First-principles data

* CaIn2P2(0001) slab [P6_3/mmc, #194], In-terminated, with P beneath, from the bulk band edges: HSE06 ionization potential (IP) 4.45 eV